Computed values

Cd2Hg2ZnSe4S in Cm was studied in DFT-PBEsol, where its V/N equals 26.5 Å³ per atom.

Within DFT-PBEsol, Zr4MnRh3 in P4/mmm is found to have a V/N of 16.8 Å³ per atom.

TaNb4CN4 in I4mm was studied in r²SCAN+SOC (remark: doubtful: the average over energy may be far from the value at the Fermi level itself, and can even change the other way), where its DOS within ~0.4 eV of EF equals 0.372 states/eV per atom.

Within hybrid DFT (HSE06), Ca3Cu7Zn2 in R-3m is found to have a calculated band gap of 0.00 eV.

Within r²SCAN+D3(BJ), a two-dimensional structure of ε-InSe in P-6m2 (3 ML) is found to have a mean nearest-neighbour distance of 2.644 Å, a distance between the outermost atomic planes of 22.21 Å and an average spacing between neighboring layers of 8.444 Å.

La2AsSe in P4/mmm was studied in vdW-DF3-opt1, where its DOS within ~0.4 eV of EF equals 0.371 states/eV per atom.

Within DFT (r2SCAN), ordered Hf0.75Zr0.25O2 in I-42m is found to have a G_Hill of 67.11 GPa, a Hill Young's modulus EH of 181.2 GPa, an energy relative to the composition-weighted average of HfO2 and ZrO2 in their P42/nmc forms of 0.847 meV atom⁻¹ and a νH of 0.350.

A (110)-oriented surface of VCo3Ga2 in P4/mmm (7.6 Å slab) was studied in DFT-PBEsol, where its DOS within ~0.2 eV of EF equals 1.046 states/eV per atom.

A neutral interstitial H atom in SnSi13 in I-4m2 (28 atoms per supercell) was studied in hybrid DFT (HSE06), where its calculated width of the largest electronic gap close to EF equals 0.465 eV and its calculated E_gap (HOMO-LUMO) equals 0.000 eV.

Within PET-OMat-S (machine-learned potential), In at the Pd position (next to 8 Ag and 4 Pd) in Pd4Ag5 in C2/m (substitution level 1/16) is found to have a substitution energy E_sub of -0.91 eV.

Neutral Zn on the Sn site (site 3 of 3) in Sr2Cu3ZnSn4 in P-4m2 (30 atoms per supercell) was studied in DFT (r2SCAN), where its DOS within ~0.4 eV of EF equals 0.365 states/eV per atom.

The (11-20) surface of Ir2Cu3Al3 in P3m1 (4.2 Å film) was studied in DFT (r2SCAN), where its mean nearest-neighbour distance equals 2.448 Å, its film thickness t from the outermost nuclear positions equals 2.420 Å and its shortest interatomic distance equals 2.401 Å.

The (11-20) surface of PtNi3Cu2Al4 in P3m1 (8.0 Å film) was studied in DFT (r2SCAN), where its E_surf equals 1.65 J/m2.

A (10-10)-oriented surface of SrPtIn in P-62m (19.7 Å slab) was studied in DFT (r2SCAN), where its vacuum work function equals 2.49 eV.

Neutral interstitial In in In5Ga2P3Sb4 in Cm (42-atom supercell, referenced to the pure elements) was studied in DFT (LDA) (remark: doubtful: it includes the strain energy of another functional's geometry), where its ΔEf equals 0.59 eV.

A neutral interstitial O atom in ordered Zr0.4Ti0.6C in R-3m (40 atoms per supercell) was studied in r²SCAN+D3(BJ)-ATM, where its DOS within ~0.4 eV of EF equals 0.152 states/eV per atom.